* the gas-phase dissociative electron attachment e⁻ + TaOCl → TaO⁻ + Cl: CCSD(T)//ωB97X-D3(BJ) (remark: not checked against measurements; a ground state's spin is unsure; lacks the spin-orbit correction) thermochemical reaction threshold ΔE(0 K) 3.36 eV
* amorphous mixed oxide of indium, gallium and zinc in the atomic proportions 5:1:3, In atom (neighbours O at 2.15, 2.17, 2.30, 2.32 and 2.45 Å; nearest metal Zn at 3.15 Å; 2.11 Å from the defect) with the most spin in its sphere at an O vacancy (charge +1; the missing O was bonded to 2 In, 1 Ga and 1 Zn; nearest metals In at 2.1 Å, Zn at 2.3 Å, In at 2.6 Å, In at 3.2 Å and Ga at 3.2 Å): r²SCAN (remark: not checked against measurements; a learned potential made the glass; it may ionize in a larger cell; this method's Ga and In couplings were 30 to 70% too small in two measured radicals; the isotropic part lacks core polarization; this form is never the stable one in HSE06) ¹¹⁵In isotropic hyperfine coupling constant 4007 MHz, smallest-magnitude principal value of the ¹¹⁵In hyperfine tensor 3935 MHz, middle eigenvalue of the In-115 hyperfine matrix (ordered by magnitude) 3938 MHz, ¹¹⁵In A-tensor principal value (largest by absolute value) 4147 MHz
* hexagonal La2O3 (space group P-3m1), vacancy of La, net spin 0 μB at charge -1 and 1 μB at charge -2, in a metastable form at charge -2: DD-r²SCAN (remark: one charge is never the lowest (negative U)) (1-/2-) charge transition level above the VBM 2.42 eV, (1-/2-) charge transition level below the CBM 3.61 eV
* clean (10-10) surface of GaN, reaction AsH3(g) → AsH2* + H* (dissociative adsorption; AsH2 goes to the Ga atom and H to the N atom) at two bonded surface atoms (bare Ga and bare N), 1.32 nm² cell: rev-vdW-DF2//r²SCAN+rVV10 (remark: r2SCAN+rVV10 missed its lab check on barriers; a higher saddle may lie on the way) energy barrier measured from the adsorbed state 0.72 eV, transition state energy with respect to the isolated reactants -0.02 eV, reverse barrier height Eb,rev 2.34 eV
* amorphous Ga-Zn-O with Ga:Zn = 2:1, O atom (bonded to 2 Ga and 2 Zn; 2.77 Å from the defect) at an O vacancy (charge 0; the missing O was bonded to 1 Ga and 2 Zn; nearest metals Zn at 1.3 Å, Ga at 1.8 Å, Zn at 2.8 Å, Ga at 3.0 Å and Zn at 3.1 Å): HSE06 on r²SCAN geometries (remark: such values missed their lab check; a learned potential made the glass; includes a lasting rearrangement of the glass) ¹⁷O quadrupolar coupling constant C_Q 3.73 MHz
* amorphous mixed oxide of indium, gallium and zinc in the atomic proportions 2:1:2, O atom (neighbours Zn at 1.93 Å (which has 4 O), In at 2.09 Å (5 O), In at 2.14 Å (6 O); 2.01 Å from the defect) at an O vacancy (charge +2; the missing O was bonded to 2 In and 2 Zn; nearest metals Zn at 1.8 Å, In at 2.3 Å, Zn at 2.9 Å, In at 2.9 Å and Zn at 3.2 Å), 1 eV broadening, energy scale calibrated to ZnO's measured peak: r²SCAN with half a core hole (remark: such values missed their lab check; a learned potential made the glass) energy of the 5th of 6 peaks in the oxygen K-edge X-ray absorption spectrum 542.7 eV, energy of the 6th of 6 peaks in the oxygen K-edge X-ray absorption spectrum 546.6 eV
* HfI4 on β-Si3N4(0001) with surface coverages of 6.0 NH2/nm² and 6.0 NH/nm², coverage 0.67 per nm², intact: ωB97M-V//r²SCAN+rVV10 (remark: not checked against measurements) electronic adsorption energy ΔE_ads, exothermic negative -1.36 eV
* amorphous In-Zn-O with In:Zn = 1:1, metal atom (of those within 4 Å) whose 1s level changes most at an O vacancy (charge +2): r²SCAN ΔSCF (remark: not checked against measurements; a learned potential made the glass; some sites aren't minima in HSE06; some sites include a lasting rearrangement of the glass) In 3d ΔBE spread (1σ over the 7 selected sites that are In) 0.28 eV
* N incorporated at one Si lattice site in the surface plane of CoSi(100) with mixed Co–Si termination, N relaxes off the site: rev-vdW-DF2 (remark: this method missed its lab check on pure metals) solute segregation energy (zero at the corresponding site 4.4 Å deep, negative where this site is more stable) -1.63 eV
* amorphous InGaZnO4 (cooled at 270 K/ps), O atom (bonded to 1 Ga and 2 Zn; 3.02 Å from the defect) at interstitial H (charge +1; as a hydroxyl; nearest metals Zn at 2.4 Å, Zn at 2.5 Å, Ga at 2.6 Å, In at 2.8 Å and Zn at 2.8 Å): r²SCAN (remark: not checked against measurements; a learned potential made the glass; includes a lasting rearrangement of the glass; without the cell's charged background, about 0.2 eV higher per unit of positive charge; with the core hole its sign may differ) initial-state contribution to the O 1s binding energy shift from the average over O atoms in the defect-free film -0.45 eV, ΔEB(O 1s, initial state) with respect to the same site in the defect-free cell 0.05 eV
* diamond (carbon), cobalt in an interstitial position, charge -1, no free-carrier scattering, 1e20 defects/cm³: PBEsol (partly with r²SCAN force constants) + T-matrix and Boltzmann transport (remark: the same calculation in r2SCAN missed its lab check on dopants that give free carriers; from a small supercell, whose images affect the defect strongly) lattice thermal conductivity at room temperature with defect scattering from force-constant changes only (defect mass neglected) 472 W/m-K
* cleavage of the Ge–H bond in the germanium cluster model GeH(GeH3)2–H by HF in aqueous solution, 1 further explicit water, etchant at 1 mol/L, direct path with no adduct: ωB97M-V/SMD//B3LYP-D4 (remark: this method missed its lab check; ωB97M-V's barriers for Ge and SiGe are far above those from measured etch rates) Δ‡G at 25 °C (greatest increase from the reactants or any preceding local minimum) 159.8 kJ mol⁻¹, log10(k_Eyring/s⁻¹) per bond at 25 °C with 1 mol/L etchant -15.2, dilute-limit log k at 25 °C (k = second-order Eyring rate constant per bond in M⁻¹ s⁻¹) -15.2